First-principles data

TiIr3(100)/SrTiN2(001) by r²SCAN+rVV10 => shortest film–substrate distance 2.07 Å, interface dipole potential 3.77 eV
NbSe2(0001)/WS2(0001) by r²SCAN+rVV10 => shortest film–substrate distance 3.40 Å, interface dipole potential 0.56 eV
PtSb(10-11)/TiO2(100) (P42/mnm) by r²SCAN+rVV10 => shortest film–substrate distance 2.10 Å, interface dipole potential -0.50 eV
Ti2AlC(0001)/Zn3P2(101) by r²SCAN+rVV10 => shortest film–substrate distance 2.47 Å, interface dipole potential 0.69 eV